Simulation summary

Task: estimate the DFT (PBE) result for trigonal HgZnSe2 (mercury zinc selenide) (space group P3m1, no. 156).
Answer: volume 27.0 Å³ per atom